Task: estimate the binary-encounter-Bethe (BEB) theory on Hartree-Fock orbitals with an ωB97M-V threshold result for gaseous CCl2Br2 (name: dibromodichloromethane) (remark: not checked against measurements).
Answer: total electron impact ionisation cross-section at 12 eV 0.287 Å², total electron impact ionisation cross-section at 15 eV 2.20 Å², total electron impact ionisation cross-section at 20 eV 5.83 Å², total electron impact ionisation cross-section at 30 eV 10.7 Å², total electron impact ionisation cross-section at 50 eV 14.5 Å² and total electron impact ionisation cross-section at 70 eV 15.1 Å²

Task: estimate the binary-encounter-Bethe (BEB) theory on Hartree-Fock orbitals with an ωB97M-V threshold result for gaseous SeO2Cl (name: chlorodioxoselenium) (remark: not checked against measurements; its ionization threshold is unsure).
Answer: total electron impact ionisation cross-section at 12 eV 0.0583 Å², total electron impact ionisation cross-section at 15 eV 0.527 Å², total electron impact ionisation cross-section at 20 eV 2.09 Å², total electron impact ionisation cross-section at 30 eV 4.74 Å², total electron impact ionisation cross-section at 50 eV 7.28 Å² and total electron impact ionisation cross-section at 70 eV 8.07 Å²

Q: What does binary-encounter-Bethe (BEB) theory on Hartree-Fock orbitals with an ωB97M-V threshold give for gaseous LuCl3 (name: lutetium trichloride) (remark: not checked against measurements; Hartree-Fock's electronic state may differ from DFT's)?
A: The total electron impact ionisation cross-section at 12 eV is 0.0448 Å², the total electron impact ionisation cross-section at 15 eV is 1.54 Å², the total electron impact ionisation cross-section at 20 eV is 4.82 Å², the total electron impact ionisation cross-section at 30 eV is 8.79 Å², the total electron impact ionisation cross-section at 50 eV is 12.0 Å² and the total electron impact ionisation cross-section at 70 eV is 12.7 Å².

Q: What does binary-encounter-Bethe (BEB) theory on Hartree-Fock orbitals with an ωB97M-V threshold give for gaseous MoOF2 (name: difluorooxomolybdenum) (remark: not checked against measurements; Hartree-Fock's electronic state may differ from DFT's)?
A: The total electron impact ionisation cross-section at 12 eV is 0.0919 Å², the total electron impact ionisation cross-section at 15 eV is 0.310 Å², the total electron impact ionisation cross-section at 20 eV is 1.23 Å², the total electron impact ionisation cross-section at 30 eV is 3.36 Å², the total electron impact ionisation cross-section at 50 eV is 5.52 Å² and the total electron impact ionisation cross-section at 70 eV is 6.44 Å².

Task: estimate the binary-encounter-Bethe (BEB) theory on Hartree-Fock orbitals with an ωB97M-V threshold result for gaseous SnF4(PH3) (name: tetrafluoro(phosphine)tin) (remark: not checked against measurements).
Answer: total electron impact ionisation cross-section at 12 eV 0.00184 Å², total electron impact ionisation cross-section at 15 eV 0.261 Å², total electron impact ionisation cross-section at 20 eV 1.55 Å², total electron impact ionisation cross-section at 30 eV 4.90 Å², total electron impact ionisation cross-section at 50 eV 8.36 Å² and total electron impact ionisation cross-section at 70 eV 9.67 Å²

Task: estimate the binary-encounter-Bethe (BEB) theory on Hartree-Fock orbitals with an ωB97M-V threshold result for gaseous WBr6 (name: tungsten hexabromide) (remark: not checked against measurements; Hartree-Fock's electronic state may differ from DFT's).
Answer: total electron impact ionisation cross-section at 12 eV 1.32 Å², total electron impact ionisation cross-section at 15 eV 5.21 Å², total electron impact ionisation cross-section at 20 eV 12.4 Å², total electron impact ionisation cross-section at 30 eV 20.7 Å², total electron impact ionisation cross-section at 50 eV 26.6 Å² and total electron impact ionisation cross-section at 70 eV 27.0 Å²

Q: What does binary-encounter-Bethe (BEB) theory on Hartree-Fock orbitals with an ωB97M-V threshold give for gaseous CoOCl2 (name: dichlorooxocobalt) (remark: not checked against measurements; Hartree-Fock's electronic state may differ from DFT's)?
A: The total electron impact ionisation cross-section at 12 eV is 0.0342 Å², the total electron impact ionisation cross-section at 15 eV is 0.747 Å², the total electron impact ionisation cross-section at 20 eV is 2.86 Å², the total electron impact ionisation cross-section at 30 eV is 5.86 Å², the total electron impact ionisation cross-section at 50 eV is 8.59 Å² and the total electron impact ionisation cross-section at 70 eV is 9.33 Å².

Task: estimate the binary-encounter-Bethe (BEB) theory on Hartree-Fock orbitals with an ωB97M-V threshold result for gaseous SnCl4(SMe2) (name: tetrachloro(dimethyl sulfide)tin) (remark: not checked against measurements).
Answer: total electron impact ionisation cross-section at 12 eV 0.323 Å², total electron impact ionisation cross-section at 15 eV 2.70 Å², total electron impact ionisation cross-section at 20 eV 8.45 Å², total electron impact ionisation cross-section at 30 eV 16.4 Å², total electron impact ionisation cross-section at 50 eV 22.9 Å² and total electron impact ionisation cross-section at 70 eV 24.0 Å²

Q: What does binary-encounter-Bethe (BEB) theory on Hartree-Fock orbitals with an ωB97M-V threshold give for gaseous SiH2FCl (name: chlorofluorosilane) (remark: not checked against measurements)?
A: The total electron impact ionisation cross-section at 12 eV is 0.00795 Å², the total electron impact ionisation cross-section at 15 eV is 0.510 Å², the total electron impact ionisation cross-section at 20 eV is 2.01 Å², the total electron impact ionisation cross-section at 30 eV is 4.45 Å², the total electron impact ionisation cross-section at 50 eV is 6.54 Å² and the total electron impact ionisation cross-section at 70 eV is 7.07 Å².

Q: What does binary-encounter-Bethe (BEB) theory on Hartree-Fock orbitals with an ωB97M-V threshold give for gaseous AlF3(PMe3) (name: trifluoro(trimethylphosphine)aluminium) (remark: not checked against measurements)?
A: The total electron impact ionisation cross-section at 12 eV is 0.163 Å², the total electron impact ionisation cross-section at 15 eV is 0.639 Å², the total electron impact ionisation cross-section at 20 eV is 3.23 Å², the total electron impact ionisation cross-section at 30 eV is 8.45 Å², the total electron impact ionisation cross-section at 50 eV is 13.5 Å² and the total electron impact ionisation cross-section at 70 eV is 15.1 Å².

Q: What does binary-encounter-Bethe (BEB) theory on Hartree-Fock orbitals with an ωB97M-V threshold give for gaseous SeO2 (name: selenium dioxide) (remark: not checked against measurements)?
A: The total electron impact ionisation cross-section at 12 eV is 0.0172 Å², the total electron impact ionisation cross-section at 15 eV is 0.448 Å², the total electron impact ionisation cross-section at 20 eV is 1.51 Å², the total electron impact ionisation cross-section at 30 eV is 3.35 Å², the total electron impact ionisation cross-section at 50 eV is 5.11 Å² and the total electron impact ionisation cross-section at 70 eV is 5.70 Å².

Task: estimate the binary-encounter-Bethe (BEB) theory on Hartree-Fock orbitals with an ωB97M-V threshold result for gaseous SiMe3Br (name: bromotrimethylsilane) (remark: not checked against measurements).
Answer: total electron impact ionisation cross-section at 12 eV 0.658 Å², total electron impact ionisation cross-section at 15 eV 2.30 Å², total electron impact ionisation cross-section at 20 eV 6.16 Å², total electron impact ionisation cross-section at 30 eV 11.4 Å², total electron impact ionisation cross-section at 50 eV 15.3 Å² and total electron impact ionisation cross-section at 70 eV 15.9 Å²